DFT results

Within N12, Al3MnLa [Pm-3m] is found to have a density of states within about 0.4 eV of the Fermi energy of 0.387 states/eV per atom.

SnTiK2O6 [P4mm] was studied in DFT (LDA), where its density of states within about 0.4 eV of the Fermi energy equals 0.942 states/eV per atom, its degree of spin polarisation around EF equals -0.37 % and its largest atomic spin magnetic moment equals 0.013 Bohr magnetons.

Within HISS, CuAg4 [I4/mmm] is found to have a density of states within about 0.4 eV of the Fermi energy of 0.218 states/eV per atom.

Within DFT-PBEsol, Ga3VNb4 [I4/mcm] is found to have a density of states within about 0.4 eV of the Fermi energy of 0.713 states/eV per atom.

Within DFT (LDA), a neutral copper monovacancy (VCu) in CuCaO2 [Cmcm] (32-atom cell) is found to have a density of states within about 0.4 eV of the Fermi energy of 0.138 states/eV per atom.

Cu substituting for Fe in WFeCo2 [P4/mmm] (1 in 8) was studied in HSEsol (remark: doubtful: the cell isn't fully relaxed), where its density of states within about 0.4 eV of the Fermi energy equals 0.319 states/eV per atom.

A platinum-on-silver substitution (PtAg) (site 1 of 3) in GaZn3Ag4Ba2 [C222] (1 in 12) was studied in r²SCAN+SOC, where its density of states within about 0.4 eV of the Fermi energy equals 0.471 states/eV per atom.

Within BEEF-vdW, a neutral palladium monovacancy (VPd) (12-fold site) in ZnPd5Hf [P4/mmm] (28-atom cell) is found to have a density of states within about 0.4 eV of the Fermi energy of 0.414 states/eV per atom.

Within SOGGA11, NbMo2TiSe8 [Pmm2] is found to have a density of states within about 0.4 eV of the Fermi energy of 0.586 states/eV per atom.

A neutral magnesium-on-rhodium antisite (MgRh) (14-fold site) in Rh4Zr3Mg [R-3m] (32-atom cell) was studied in HISS, where its density of states within about 0.4 eV of the Fermi energy equals 0.523 states/eV per atom.

Within DFT-PBEsol, AuYGe [Cmcm] is found to have a density of states within about 0.4 eV of the Fermi energy of 0.443 states/eV per atom.

A manganese-on-iron substitution (MnFe) (next to 4 Fe and 4 Si) in gupeiite (triiron silicide) (4.17% Mn) was studied in DFT-r2SCAN, where its density of states within about 0.4 eV of the Fermi energy equals 0.741 states/eV per atom, its degree of spin polarisation around EF equals -41.50 %, its total spin moment ms of the cell equals 53.19 Bohr magnetons and its largest atomic spin magnetic moment equals 2.907 Bohr magnetons.